Calculated properties

Compound & Space group & Case & Theory & Remark & Result \\
\hline
tetragonal SrTiO₃ & - & Zn-for-Ti substitution (Zn_Ti), charge -1, spin 1/2, about C1 symmetry, nucleus: O with 1 Ti at 1.82 Å, 1 Zn at 2.05 Å and 4 Sr at 2.68 to 2.84 Å, 2.93 Å from the atom with the most spin, mean of 2 alike & PBEsol on HSE06 geometries & this charge is never the stable one; some of the distortion may be the host's own & ¹⁷O A_iso -3.89 MHz; ¹⁷O dipolar hyperfine coupling T (A∥ = a_iso + 2T) -2.95 MHz; ¹⁷O quadrupole coupling constant -1.08 MHz; spin-up minus spin-down electron count in the atom's Voronoi cell 0.018 electrons \\
the reaction HCl* → Cl* + H* on Si-terminated NbSi2(10-12) precovered with 3.9 SiCl per nm² & - & 1.53 nm² cell & r²SCAN+rVV10//rev-vdW-DF2 & the same calculation in rev-vdW-DF2 missed its lab check on clean surfaces' barriers; the clean surface's value is doubtful & change in transition-state energy from the clean surface, with both energies relative to the gas 0.17 eV \\
wurtzite GaN & P63mc & Mg on Ga's site next to Mn on Ga's site, charge -1, spin 2, about Cs symmetry, nucleus: Mn with 4 N at 1.89 to 2.02 Å, part of the defect and with the most spin & DD-PBE0 on HSE06 geometries & not checked against measurements & nuclear quadrupole coupling constant of ⁵⁵Mn 55.7 MHz \\
orthorhombic HfO₂ & Pca2₁ & Mg-Mg pair (Mg_Hf–Mg_Hf), charge -1, spin 1/2, about C1 symmetry, nucleus: Hf with 7 O at 2.06 to 2.28 Å, 4.14 Å from the atom with the most spin & r²SCAN on HSE06 geometries & this charge is never the stable one; the electron may be partly the host's own & spin-up minus spin-down electron count in the atom's Voronoi cell 0.000 electrons \\
amorphous Ga-Zn oxide (Ga:Zn = 1:5) & - & Ga atom (with a share of the trapped electrons; neighbours O at 1.88, 1.89 and 1.97 Å; nearest metal Zn at 2.38 Å; 4.63 Å from the defect) at an O vacancy holding one H (charge -1; as H on metal; the missing O was bonded to 1 Ga and 3 Zn; nearest metals Ga at 1.7 Å, Zn at 1.8 Å, Zn at 2.3 Å, Zn at 2.6 Å and Zn at 3.1 Å) & LAK ΔSCF on r²SCAN geometries & not checked against measurements; a learned potential made the glass; it may ionize in a larger cell; metals trap two of the electrons, and in HSE06 such forms are almost never as stable as charge +1; without the cell's charged background, about 0.2 eV higher per unit of positive charge & Ga 2p core-level binding energy shift relative to the Ga average in the defect-free film -0.89 eV \\
freestanding HfO₂ membrane with (010) faces and 6 cation layers, derived from the polar oIII polymorph (Pca2_1) & - & polar axis c, 2×1 cell, bare, doped with 1 Si for Hf per 53 Å² cell, dopants in the outermost cation layer at the face with the higher vacuum level before doping & r²SCAN on r²SCAN+rVV10 geometries & the same calculation in r2SCAN+rVV10 missed its lab check & Si segregation energy relative to the slab centre (negative if favourable) -1.389 eV per Si \\
gas-phase ligand exchange MoCp2Cl2 + AlH3 → MoHCpCl2 + AlH2Cp & - & - & transition-state theory with Eckart tunneling on PW6B95-D3(BJ)//ωB97X-D3(BJ) & not checked against measurements; a lower saddle may exist; needs a change of spin, so may be far slower; another path, which needs no crossing of spins, may set the rate & log10 of the high-pressure rate constant k∞ (cm³ molecule⁻¹ s⁻¹) on the triplet potential energy surface at T = 100 °C -16.5; log10 of the high-pressure rate constant k∞ (cm³ molecule⁻¹ s⁻¹) on the triplet potential energy surface at T = 200 °C -15.9; log10 of the high-pressure rate constant k∞ (cm³ molecule⁻¹ s⁻¹) on the triplet potential energy surface at T = 300 °C -15.4; log10 of the high-pressure rate constant k∞ (cm³ molecule⁻¹ s⁻¹) on the triplet potential energy surface at T = 400 °C -15.1 \\
reaction RhCp(CO)2* → Rh(cyclo[CCHCHCHCH])(CO)2* + H* on Rh(211) precovered with 11.2 H per nm² & - & cell cross-section 1.78 nm^2 & optB88-vdW//rev-vdW-DF2 & the same calculation in rev-vdW-DF2 missed its lab check on clean surfaces' barriers; an adsorbate's ring lies on the surface, and has nearly left its metal; the barrier may be too low, as DFT didn't follow the whole path; DFT didn't follow the whole path; the saddle is mainly another motion than the bond's breaking & barrier height from the adsorbed reactant to the transition state 0.74 eV \\